Simulation summary

Crystal & System & Functional & Remark & Result \\
\hline
SiCl2SiCl3* → SiCl3* + SiCl2* on Si-terminated Mo3Si(110) & - & r2SCAN+rVV10//rev-vdW-DF2 & not checked against measurements & reaction energy for separately adsorbed reactants and products -0.56 eV \\
clean Ge(001)-2×1, strained by +1.5% in its plane & reaction SiH4(g) → SiH3* + H* (dissociative adsorption) at the two atoms of one dimer (bare Ge and bare Ge), 2.64 nm² cell & transition-state theory on RPBE//r2SCAN+rVV10 & r2SCAN+rVV10 missed its lab check on barriers & log10 r (r in s⁻¹ per free site), from the gas phase at 1 Torr and 300 °C -3.4; log10 r (r in s⁻¹ per free site), from the gas phase at 1 Torr and 400 °C -2.4; log10 r (r in s⁻¹ per free site), from the gas phase at 1 Torr and 500 °C -1.7 \\
hydrogen atom adsorbed on the Si termination of TaSi2(10-12) & H areal density 1.0 nm⁻², minimum-energy site & rev-vdW-DF2 & - & lowest of the three vibrational frequencies of H (host atoms fixed) 536 cm-1; median of the three hydrogen vibration frequencies in the rigid-lattice approximation 1003 cm-1; H vibrational frequency (highest of three modes, frozen lattice) 1368 cm-1 \\
Pca2₁ Hf0.5Zr0.5O2 with Y on 12.5% and Nb on 12.5% of the cation sites & mechanically free, single SQS configuration Hf12Zr12Y4Nb4O64, uniform polarization flip, spacer layers turn polar and polar layers turn into spacers & HSE06 on r2SCAN+rVV10 geometries & another path to the same state is lower & computed E_g (at the transition state) 5.06 eV \\
a-SiOCN (11 at.% H, Si40O40N18C10H14 supercell) & reaction Si-N + HF → Si-F + H-N of one molecule with one Si-N bond, one typical scissile bond of 1.77 Å, first coordination shell of the attacked Si: 1 O, 2 N, 1 C, of the leaving N: 3 Si at 107° and 122° from the bond & r2SCAN+rVV10 & this method missed its lab check on reaction energies; the glass is a bond-switching model; the molecule splits at another bond first; the attacked bond doesn't fully break & ΔE_r with respect to the isolated gas molecule and the empty glass host (exothermic if < 0) 0.19 eV \\
clean W(110) & reaction Mo(NtBu)2(NMe2)2 → Mo(NtBu)2(NMe2)* + NMe2* (Mo(NtBu)2(NMe2)2 = bis(tert-butylimido)bis(dimethylamido)molybdenum) at a full inhibitor layer of 3-hexyne (bound by hexyne → C6H9* + ½ H2; 3.4 per nm²), A = 1.48 nm² per cell & r2SCAN+rVV10 & - & TS bond length of the reacting Mo–N pair 2.95 Å; TS bond length of the reacting N–W pair 2.26 Å \\
near-interfacial V_O defect with one H atom added, a-Al2O3 on a-InGaZn4O7 & 0.1 angstroms inside the Al2O3 (amorphous) from interface 1 & HSE06 & one site in one model; one charge is only metastable; the passivant doesn't stay bonded at the defect; a nearby site is lower; a lower state of another sort isn't counted; includes a wider rearrangement of the stack; its depth differs with its charge; this method missed its lab check & thermodynamic transition level ε(+3/+2) relative to the valence band maximum of amorphous InGaZn4O7 3.79 eV \\
Ca single atom + V_S(top) + V_S(bottom), same column, in free-standing 1H-NbS2 monolayer & - & rev-vdW-DF2 & the same calculation in r2SCAN+rVV10 missed its lab check; a lower state that displaces an atom of the sheet isn't counted & adsorption energy at the most stable site, relative to the isolated atom (positive = bound) 4.49 eV; lowest-energy-site energy with respect to bulk calcium -2.63 eV; energy of the lowest-energy site referenced to the adatom on the pristine sheet 0.68 eV \\